First-principles data

BaSn$_5$ (space group P6/mmm)
functional: DFT (r2SCAN)
magnetization M: 0.0 μB/atom

Tl2Sr2Se3 (space group R-3m)
functional: DFT (PBE)
magnetization M: 0.0 μB/atom

RbMn$_4$AsSe$_3$ (space group I4mm)
functional: r2SCAN+rVV10
magnetization M: 0.0 μB/atom

LiV$_2$Cl$_5$ (space group C222$_1$)
functional: r2SCAN+U
magnetization M: 0.0 μB/atom

RbBrCl$_2$ (space group Pa-3)
functional: DFT (r2SCAN)
magnetization M: 0.0 μB/atom

LuNi4InSi (space group F-43m)
functional: DFT (r2SCAN)
magnetization M: 0.0 μB/atom

TlFeSe$_2$ (space group F222)
functional: DFT (r2SCAN)
magnetization M: 0.0 μB/atom

RbCrCl$_3$ (space group P4/mbm)
functional: r2SCAN+U+rVV10
magnetization M: 0.8 μB/atom